First-principles data

At the PBEsol level, Ga substituting for Pt in Y4PtAl3 (Pmm2) (1 in 4) shows a DOS within ~0.4 eV of E_F of 0.867 states/eV per atom.